First-principles data

When MoBO3 [C2/c] is calculated with hybrid DFT (HSE06), the formation energy is -2.08 eV/atom.